DFT results

Within PBEsol, a platinum-for-copper substitution (site 3 of 4) in Mg3Cu8Zn in Cm (1 out of 24) is found to have an electronic DOS in a window of about ±0.4 eV centered on the Fermi energy of 0.366 states/eV per atom.

Within PBEsol, a gold-for-copper substitution in Nb5Cu4Si4 in I4/m (x_Au = 12.5%) is found to have an electronic DOS in a window of about ±0.4 eV centered on the Fermi energy of 0.352 states/eV per atom.

Within r2SCAN+D3(BJ), a neutral scandium monovacancy in MgSc2Au in P4/mmm (32-atom supercell) is found to have an electronic DOS in a window of about ±0.4 eV centered on the Fermi energy of 0.623 states/eV per atom.

A nickel-for-iron substitution in FeAl6 in Cmcm (1 out of 4) was studied in HSE06, where its electronic DOS in a window of about ±0.4 eV centered on the Fermi energy equals 0.292 states/eV per atom.

Within HISS, a nickel-for-platinum substitution in ZrPtSi in P63mc (1 out of 12) is found to have an electronic DOS in a window of about ±0.4 eV centered on the Fermi energy of 0.182 states/eV per atom.

A germanium-for-aluminum substitution in MoAl in Fd-3m (1 out of 16) was studied in HSEsol (remark: doubtful: the average over energy may be far from the value at the Fermi level itself, and can even change the other way), where its electronic DOS in a window of about ±0.4 eV centered on the Fermi energy equals 0.241 states/eV per atom.

Within r2SCAN, a tungsten-for-plutonium substitution in PuZn2 in Fd-3m (1 out of 8) is found to have an electronic DOS in a window of about ±0.4 eV centered on the Fermi energy of 1.013 states/eV per atom, a spin polarization near the Fermi level of 46.20 %, a net spin magnetisation per cell of 40.35 Bohr magnetons and a largest on-site spin moment of 5.173 Bohr magnetons.

Y2Au in Pnma was studied in r2SCAN+SOC, where its electronic DOS in a window of about ±0.4 eV centered on the Fermi energy equals 0.760 states/eV per atom.

Within PBEsol, Cl substituting for Se in Sc5PSe4 in I4/m (1 in 12) is found to have an electronic DOS in a window of about ±0.4 eV centered on the Fermi energy of 0.513 states/eV per atom.

Within r2SCAN, neutral antisite aluminum on the titanium sublattice in Ti2Al5 in I4/mmm (35-atom supercell) is found to have an electronic DOS in a window of about ±0.4 eV centered on the Fermi energy of 0.610 states/eV per atom.

A neutral boron monovacancy in Cr3B2 in P4/mbm (30-atom supercell) was studied in MVS, where its electronic DOS in a window of about ±0.4 eV centered on the Fermi energy equals 0.804 states/eV per atom.

Within r2SCAN, V5IrGa2 in I4/mmm is found to have an electronic DOS in a window of about ±0.4 eV centered on the Fermi energy of 1.059 states/eV per atom.

Within HSE06, a neutral molybdenum monovacancy (next to 6 Mo and 6 Pt) in Mo5Pt4 in I4/mmm (27-atom supercell) is found to have an electronic DOS in a window of about ±0.4 eV centered on the Fermi energy of 0.668 states/eV per atom.

Within r2SCAN+SOC, a sodium-for-strontium substitution (20-fold site) in Sr3Pd7In2 in R-3m (1 out of 12) is found to have an electronic DOS in a window of about ±0.4 eV centered on the Fermi energy of 0.406 states/eV per atom.

Within r2SCAN+SOC, neutral antisite palladium on the zinc sublattice in Sc4Ir2PdZn in R-3m (32-atom supercell) is found to have an electronic DOS in a window of about ±0.4 eV centered on the Fermi energy of 0.487 states/eV per atom.

CoAl5 in P-3m1 was studied in AM05+SOC, where its electronic DOS in a window of about ±0.4 eV centered on the Fermi energy equals 0.519 states/eV per atom, its largest on-site spin moment equals 0.529 Bohr magnetons and its largest single-atom μ_orb (magnitude) equals 0.018 Bohr magnetons.